Within r2SCAN+rVV10, a Rh adatom on Pt(111) is found to have a d(ad–Pt), shortest, most stable site of 2.49 Å, an elevation above the unadsorbed surface's outermost atom at the energetically lowest site of 1.83 Å, a Bader charge at the preferred adsorption site of 0.27 e, an unsigned Hirshfeld spin moment of the adatom in its ground-state adsorption site of 1.25 μ_B and a ΔE_hcp-fcc of 0.099 eV.